| Crystal | Case | Theory | Remark | Result |
|---|---|---|---|---|
| 4H-silicon carbide | C interstitial next to a C interstitial (C$_{\mathrm{i}}$–C$_{\mathrm{i}}$), 4H polytype, charge +1, spin 1/2, about Cs symmetry, nucleus: C with 4 Si at 1.80 to 1.90 Å, 2.8 Å from the atom with the most spin, mean of 2 alike | HSE06 | - | isotropic HFCC for ¹³C 18.3 MHz; ¹³C anisotropic hyperfine parameter b (A∥ = a + 2b) 7.19 MHz; net spin within the atom's Voronoi cell 0.064 electrons; PAW-sphere s spin population of the atom 0.004 electrons; p-orbital spin population in the atom's PAW sphere 0.037 electrons |
| slab model of the orthorhombic Pca21 HfO$_{2}$ (011) surface (free-standing, 6 cation layers) | c as polar axis, positive polar surface functionalized with OH⁻ and negative one with H⁺, areal density 1 per 37 Å² each | r²SCAN+rVV10 | not checked against measurements; sensitive to the arrangement of H; the k-mesh can miss a band edge | ionization potential of the positively poled surface 6.95 eV; ionization potential of the negatively polarized surface 5.77 eV; EA (positive polar face) 2.76 eV; EA (negative polar face) 1.58 eV; theoretical electronic band gap (counting any surface states) 4.19 eV |